Calculated properties

InVMo₂O₈ in P3̄m1 | r2SCAN+U shifted to the HSE06 gap | refractive index for 589 nm light polarised normal to the c axis: 2.14 | n (E ∥ c, λ = 589 nm): 2.11
Ag₂AsHSe₄ in P1 | DFT-r2SCAN | me* (18° from a*): 0.24 mₑ | conduction-band effective mass at 8° to the b direction: 0.35 mₑ | electron effective mass at 18° from [101̄]: 0.64 mₑ
Y₂Cu₂In₃ in C2/m | DFT-r2SCAN | spectral extent of optical hyperbolicity: 0.00 eV | average imaginary part of the interband relative permittivity (800–2500 nm): 43
BaAgInSe₃ in P2₁/m | r2SCAN+rVV10 | bulk elastic modulus: 43 GPa
Sr₂VWO₆ in C2/m | r2SCAN+U | conduction-band effective mass normal to the (001) plane: 0.40 mₑ | electron effective mass along b: 3.1 mₑ
La₃Rh₄Zn₄ in Immm | DFT-r2SCAN | reflectance at 450 nm: 58 % | reflectance at 550 nm: 60 % | reflectance at 633 nm: 61 % | reflectance at 650 nm: 61 %
Ca2YHfAs4 in P2/m | DFT-r2SCAN | C_abs/V of a small sphere in water (400–700 nm): 20 μm²/μm³ | C_abs/V of a small sphere in water (700–1350 nm): 8.3 μm²/μm³
Ba₃Al₂Sn₄ in C2/m | DFT-r2SCAN | stiffness matrix element C11: 52.1 GPa | stiffness matrix element C12: 34.3 GPa | stiffness matrix element C13: 16.2 GPa | stiffness matrix element C22: 80.9 GPa | stiffness matrix element C23: 14.5 GPa | stiffness matrix element C33: 84.7 GPa
BiIn₂GaS₆ in C2/c | r2SCAN+rVV10 | VB1–VB2 splitting: 0.00 eV
SrZn₂N₂ in P3̄m1 | DFT-r2SCAN | mean Bader effective charge QB of Sr: 1.43 e | mean Bader effective charge QB of Zn: 0.92 e | mean Bader effective charge QB of N: -1.64 e
Sc₅Pd₂ in Cccm | DFT-r2SCAN | plasma energy: 2.20 eV | Fermi velocity vF (rms): 2.17 ×10⁵ m/s | resistivity–mean free path product (ρλ): 23.8 ×10⁻¹⁶ Ω m² | ħω_p,min: 1.85 eV | max. plasma freq.: 2.40 eV | figure of merit ρλ along the optimal transport axis: 20.1 ×10⁻¹⁶ Ω m²
ScZr₂Sb in Cmcm | DFT-r2SCAN | stiffness matrix element C44: 39.4 GPa | stiffness matrix element C55: 67.5 GPa | stiffness matrix element C66: 41.3 GPa